DFT results

Calculations on dissociative ionization of gaseous HCN into CH + N⁺ + 2 e⁻ by electron impact (parent molecule: hydrogen cyanide) with CCSD(T)//ωB97X-D3(BJ) yield a thermochemical reaction threshold ΔE(0 K) of 24.01 eV. Calculations on antipolar orthorhombic Hf0.5Zr0.5O2 (Pbca) with 6.25% of the cations replaced by La and 3.12% of the anions by F (zero stress, one Hf15Zr15La2O62F2 special quasirandom structure (SQS)) with HSE06 on r2SCAN+rVV10 geometries (remark: not checked against measurements) yield a relative energy with respect to the ferroelectric Pca2_1 phase of -3.5 meV per formula unit. Calculations on a (102)-oriented surface of molybdenum silicide MoSi2 (space group I4/mmm) (outer planes as cut: Mo/Si/Si/Mo at depths of 0.0/0.4/0.8/1.2 Å, axes: 3.2 × 3.2 × 7.9 Å) with optB88-vdW//rev-vdW-DF2 (remark: not checked against measurements) yield a γ_surf (at mid-range chemical potentials) of 2.86 J/m^2. Calculations on the elementary step AlH3I* + * → AlH2I* + H* on θ-CuAl2(001) with Al termination with r2SCAN+rVV10//rev-vdW-DF2 (remark: this method puts whole depositions too far uphill) yield a ΔE_rxn (species adsorbed separately) of 0.48 eV. With r2SCAN+rVV10//rev-vdW-DF2, we obtain for the reaction Ru(PhEt)(chd)* → Ru(cyclo[CH2CHCHCHCHCH])(PhEt)* + H* on Ru(0001) precovered with 3.8 NH per nm² (1.59 nm² cell, PhEt: ethylbenzene, chd: 1,3-cyclohexadiene) (remark: the same calculation in rev-vdW-DF2 missed its lab check on clean surfaces' barriers) an E_TS − E_IS, with the adsorbed reactant as initial state of 1.19 eV and a ΔΔE_TS (covered − clean, each vs. gas phase) of 0.51 eV. Calculations on single Sr atom on a freestanding h-BN sheet, one layer thick, with a divacancy (adsorption configuration, supercell of 70 atoms excluding the adatom) with HSE06+rVV10 on r2SCAN+rVV10 geometries yield a top filled electronic level, measured from the vacuum level on the side where the atom sits of -4.78 eV and a LUMO energy relative to the vacuum level on the atom's side of -1.59 eV. With rev-vdW-DF2, we obtain for Br(ads) on TiN(100), N/Ti-terminated a ΔZPVE on adsorption of 0.02 eV, a total net Bader charge summed over the adsorbate atoms of -0.66 e, an adsorption-induced work function change at a coverage of one adsorbate per 1.07 nm² of 1.04 eV and a largest harmonic frequency of the adsorbed species of 153 cm-1. With scalar-relativistic MP2, we obtain for an isolated pair of neutral Ar and Mn atoms (lowest electronic state found, relative to the separate atoms) (remark: not checked against measurements) an E_int at R = 0.6 Å of 522.0 eV, an E_int at R = 0.7 Å of 298.4 eV, an E_int at R = 0.8 Å of 172.5 eV, an E_int at R = 0.9 Å of 106.9 eV, an E_int at R = 1 Å of 71.73 eV and an E_int at R = 1.1 Å of 48.54 eV. Calculations on the aqueous cleavage of the Si-H bond of SiH(SiH3)2-H (a cluster model of silicon) by OH⁻ (3 further explicit waters, etchant at 1 mol/L, an alternative to the lowest path found, associative path) with ωB97M-V/C-PCM//B3LYP-D4 (remark: this method missed its lab check) yield a Gibbs free energy barrier at 25 °C (largest rise from the reactants or any preceding minimum) of 69.1 kJ/mol. With ωB97X-D3(BJ), we obtain for gaseous BMe⁺ (doublet, cation of: methylboron) a Hirshfeld charge of the boron atom of 0.67 e, a charge on the methyl ligand from Hirshfeld population analysis of 0.33 e, an integrated spin density on the B atom (Hirshfeld partitioning) of 0.86 and a Hirshfeld spin population on CH₃ of 0.14. Calculations on the reaction Ir(CH2CHCHCH2)(Cp)* + O* → Ir(CH2CHCCH2)(Cp)* + OH* on Ir(111) with RPBE//rev-vdW-DF2 (remark: this method puts whole depositions too far uphill) yield a ΔE_rxn (species adsorbed separately) of -2.01 eV. With DFT (r2SCAN), we obtain for O at an interstitial site (O(i)) in Rh (space group Fm-3m) a defect relaxation volume (216-site supercell) of 12.5 Å³, a shortest defect–Rh distance of 1.91 Å and a net atomic charge of the O defect atom from Bader analysis of -0.87 e. With DFT (r2SCAN), we obtain for an O atom (bonded to 2 In and 2 Zn; 3.63 Å from the defect) (the lower in shift of 2 such) at an O vacancy (charge 0; the missing O was bonded to 2 In and 2 Zn; nearest metals Zn at 1.7 Å, In at 1.8 Å, In at 2.0 Å, Zn at 2.4 Å and Zn at 3.1 Å) in amorphous multicomponent oxide with In, Ga and Zn cations in a mole ratio of 5:1:6 (remark: not checked against measurements; a learned potential made the glass; with the core hole its sign may differ) an initial-state ΔBE(O 1s) vs. the O mean in the defect-free film of 0.03 eV and an initial-state chemical shift of the O 1s XPS binding energy from the same atom's defect-free value of -0.12 eV. Calculations on the band of the umbrella of SiH3 bonded to Si (mixed with the umbrella of SiH3 bonded to Ge; one mode per cell) at the reacting site after the step Si2H6(g) → SiH3* + SiH3* (at neighbouring atoms of two dimers in one row (bare Si and bare Ge)) on otherwise H-covered Si(001)-2×1 (2.4 nm² cell) with r2SCAN+rVV10 (remark: not checked against measurements; this method's intensities are noisy on Si and Ge, and weak ones by twofold or more; the product may have lower forms) yield a surface-normal component of the infrared intensity per cell of 200 km/mol. With r2SCAN-D4//ωB97X-D3(BJ), we obtain for the gas-phase dissociative electron attachment e⁻ + SnMe3(OAc) → SnMe3 + OAc⁻ (remark: not checked against measurements) a thermochemical reaction threshold ΔE(0 K) of 0.90 eV. With DFT (PBEsol), we obtain for a 4-atom Mo cluster on α-cristobalite SiO2(101) with 2.4 OSiMe3 and 2.4 OH per nm² (unreacted with the surface) (remark: the same calculation in r2SCAN+rVV10 missed its lab check; may include a change of the surface itself; an atom lies within the surface; rests on an intact structure that is metastable against reacting with the surface; the flat form may be barely stable, or a saddle; the flat form isn't level) an energy of the heaped or upright form less the flat-lying form of -0.12 eV.